Crystal, Symmetry, Case, Theory, Result
Li, -, "thin film exposing the (0001) face, thickness ~10 Å, Ag replacing the outermost Li atoms", PW91, electronic DOS in a window of about ±0.2 eV centered on the Fermi energy 0.363 states/eV per atom
Ru₂Co₃Si₅, "P4/mmm, No. 123", "(110) facet, 8.1 Å thick", DFT-PBEsol, mean nearest-neighbour (NN) spacing 2.342 Å; extent of the slab's atomic coordinates along the surface normal 6.226 Å; minimum interatomic distance 2.244 Å